DFT results

At the MACE-MPA-0 (machine-learned potential) level, V2TaNbO8 (#12) (-1.5% [100] uniaxial strain) shows a strain energy of 0.951 meV atom⁻¹ and a uniaxial stress (tension positive) of -1.707 GPa.
According to PET-OMat-S (machine-learned potential), ordered Sn0.1Si0.4Ge0.5 (#119) (-1.2% (001) biaxial strain) has a strain energy of 2.530 meV atom⁻¹ and an average in-plane stress (σ_xx + σ_yy)/2 (tensile > 0) of -1.480 GPa.
According to PBE, zabuyelite (Li2CO3) (#15) (-0.75% (100) biaxial strain) has a strain energy of 0.519 meV atom⁻¹ and an average in-plane stress (σ_xx + σ_yy)/2 (tensile > 0) of -0.730 GPa.
At the PBE level, In5S5Cl (#11) (+1.5% (001) biaxial strain) shows a strain energy of 1.785 meV atom⁻¹ and an average in-plane stress (σ_xx + σ_yy)/2 (tensile > 0) of 0.775 GPa.
According to GFN1-xTB (tight binding), cubic InN (-0.8% (001) biaxial strain) has a strain energy of 0.739 meV atom⁻¹ and an average in-plane stress (σ_xx + σ_yy)/2 (tensile > 0) of -0.847 GPa.
According to PET-MAD-S 1.6+D3(BJ) (machine-learned potential), stannite Cu2ZnSnSe4 (+1.6% [100] uniaxial strain) has a strain energy of 0.749 meV atom⁻¹ and a uniaxial stress (tension positive) of 0.657 GPa.
At the PET-OMat-S (machine-learned potential) level, RuCoSi2 (#4) (+3.6% shear deformation between [010] and [100]) shows a strain energy of 5.306 meV atom⁻¹ and a tangential stress of 3.868 GPa.
At the PET-MAD-S 1.6 (machine-learned potential) level, IrMoO5 (#51) (+1.2% shear deformation between [001] and [010]) shows a strain energy of 0.388 meV atom⁻¹ and a tangential stress of 0.864 GPa.
According to PBE, zinc-blende Si0.5Ge0.5 (+1.2% (110) biaxial strain) has a strain energy of 3.409 meV atom⁻¹ and an average in-plane stress (σ_xx + σ_yy)/2 (tensile > 0) of 2.026 GPa.
According to MACE-MPA-0 (machine-learned potential), PtPdNi2Ge4 (#6) (-2% [001] uniaxial strain) has a strain energy of 1.676 meV atom⁻¹ and a uniaxial stress (tension positive) of -1.742 GPa.
According to r²SCAN, R8 Si (R-3) (+1% biaxial strain in the (0001) plane) has a strain energy of 2.193 meV atom⁻¹ and an average in-plane stress (σ_xx + σ_yy)/2 (tensile > 0) of 1.990 GPa.
At the PBEsol level, ordered W0.75Mo0.25O3 (#25) (-1.6% (001) biaxial strain) (remark: doubtful) shows a strain energy of 9.508 meV atom⁻¹.
At the PBEsol level, CoB (#62) (-2.4% [100] uniaxial strain) shows a strain energy of 4.529 meV atom⁻¹ and a uniaxial stress (tension positive) of -7.916 GPa.
According to LAK, InGa2AlSb4 (#160) (+2% (11-20) biaxial strain) has a strain energy of 7.653 meV atom⁻¹ and an average in-plane stress (σ_xx + σ_yy)/2 (tensile > 0) of 1.899 GPa.
At the PBEsol level, cubic SrTiO3 (#221) (-3% [111] uniaxial strain) shows a strain energy of 9.914 meV atom⁻¹ and a uniaxial stress (tension positive) of -8.889 GPa.
At the PET-OMat-S (machine-learned potential) level, InGaZnO4 (#160) (+1.12% shear deformation between [0001] and [1-100]) shows a strain energy of 0.293 meV atom⁻¹ and a tangential stress of 0.677 GPa.
At the PET-MAD-S 1.6 (machine-learned potential) level, gamma''-FeN (-1.2% (001) biaxial strain) shows a strain energy of 2.216 meV atom⁻¹ and an average in-plane stress (σ_xx + σ_yy)/2 (tensile > 0) of -3.394 GPa.
At the EAM (force field) level, AuAg3 (#65) (+1.5% [001] uniaxial strain) shows a strain energy of 1.097 meV atom⁻¹ and a uniaxial stress (tension positive) of 1.331 GPa.
At the MACE-MPA-0 (machine-learned potential) level, GaAlAsSb (#25) (+2% [100] uniaxial strain) shows a strain energy of 2.581 meV atom⁻¹ and a uniaxial stress (tension positive) of 1.542 GPa.
According to PET-OMAD-S (machine-learned potential), Ti3Mo5CN7 (#8) (+3.6% (010) biaxial strain) has a strain energy of 50.42 meV atom⁻¹ and an average in-plane stress (σ_xx + σ_yy)/2 (tensile > 0) of 22.08 GPa.
At the PBE level, β-K2CO3 (C2/c) (+0.5% uniaxial strain along [010]) shows a strain energy of 0.056 meV atom⁻¹ and a uniaxial stress (tension positive) of 0.247 GPa.
According to MACE-MPA-0 (machine-learned potential), MgNd2Cu2 (#127) (-0.8% (001) biaxial strain) has a strain energy of 0.500 meV atom⁻¹ and an average in-plane stress (σ_xx + σ_yy)/2 (tensile > 0) of -0.419 GPa.
At the MACE-MPA-0 (machine-learned potential) level, Na2Si2O5 (#37) (+1% biaxial strain in (001), no Poisson relaxation) shows a strain energy of 1.452 meV atom⁻¹ and an average in-plane stress (σ_xx + σ_yy)/2 (tensile > 0) of 1.587 GPa.
At the r²SCAN+D3(BJ) level, Nb2Mo2S5Se3 (#156) (+2.4% (0001) biaxial strain) shows a strain energy of 15.95 meV atom⁻¹ and an average in-plane stress (σ_xx + σ_yy)/2 (tensile > 0) of 5.419 GPa.
According to PBEsol, ordered Ge1.5Si1.5N4 (#166) (+2.4% [0001] uniaxial strain) has a strain energy of 9.584 meV atom⁻¹ and a uniaxial stress (tension positive) of 14.18 GPa.
According to PBEsol, Sr2BiTaO6 (#148) (+3% biaxial strain in (0001), no Poisson relaxation) has a strain energy of 25.51 meV atom⁻¹ and an average in-plane stress (σ_xx + σ_yy)/2 (tensile > 0) of 8.876 GPa.
At the PET-OMat-S (machine-learned potential) level, Cu2CoSnSe4 (#42) (+0.75% shear deformation between [100] and [010]) shows a strain energy of 0.065 meV atom⁻¹ and a tangential stress of 0.109 GPa.
At the MACE-MPA-0 (machine-learned potential) level, antifluorite Rb2S (#225) (-3% biaxial strain in (001), no Poisson relaxation) shows a strain energy of 10.65 meV atom⁻¹ and an average in-plane stress (σ_xx + σ_yy)/2 (tensile > 0) of -1.524 GPa.
According to r²SCAN+rVV10, NbTiSe3Te (#156) (+1.5% biaxial strain in (0001), no Poisson relaxation) has a strain energy of 5.166 meV atom⁻¹ and an average in-plane stress (σ_xx + σ_yy)/2 (tensile > 0) of 2.438 GPa.
According to PBEsol, Al5GaP6 (#157) (+1.6% biaxial strain in (0001), no Poisson relaxation) has a strain energy of 6.745 meV atom⁻¹ and an average in-plane stress (σ_xx + σ_yy)/2 (tensile > 0) of 3.188 GPa.
At the MACE-MPA-0+D3(BJ) (machine-learned potential) level, MgAl2SnO6 (P-3m1) (-1% biaxial strain in the (0001) plane) shows a strain energy of 2.495 meV atom⁻¹ and an average in-plane stress (σ_xx + σ_yy)/2 (tensile > 0) of -3.681 GPa.
At the MACE-MPA-0 (machine-learned potential) level, Nb5MoN6 (#187) (+1.6% (0001) biaxial strain) shows a strain energy of 12.74 meV atom⁻¹ and an average in-plane stress (σ_xx + σ_yy)/2 (tensile > 0) of 11.57 GPa.